Within optB88-vdW//rev-vdW-DF2, SiCl2 adsorbed on Si-terminated ZrSi2(021) (axes c < a < b) (remark: the same calculation in rev-vdW-DF2 missed its lab check) is found to have an Ead (negative = bound) of -2.27 eV and an E_form (ref. HCl(g), SiH4(g), H2(g)) of -2.53 eV.